Simulation summary

9R-barium manganite (#166) by r²SCAN+U → magnetization M 0.00 μB per atom
O3Rb2Sn2 (#199) by r²SCAN+rVV10 → magnetization M 0.00 μB per atom
Pt4RbSr (#65) by LDA → magnetization M 0.00 μB per atom
NiBO3 (R-3c) by r²SCAN+rVV10 → magnetization M 0.20 μB per atom
RbCuFeF7 (C2) by r²SCAN+U (remark: the magnetic order is undecided) → magnetization M 0.30 μB per atom
niobium diboride (#166) by r2SCAN → magnetization M 0.00 μB per atom
Ag4Al3Li3Pd2 (#139) by r2SCAN → magnetization M 0.00 μB per atom
gallium oxide (#11) by r²SCAN+U → magnetization M 0.00 μB per atom
As2Li3Pr (#164) by r2SCAN (remark: 4f moments left out) → magnetization M 0.00 μB per atom
RbS3Tl5 (#8) by r²SCAN+rVV10 → magnetization M 0.00 μB per atom
Li9Fe5O14 (C2) by r²SCAN+U → magnetization M 0.00 μB per atom
F3Re (#221) by r²SCAN+rVV10 → magnetization M 0.50 μB per atom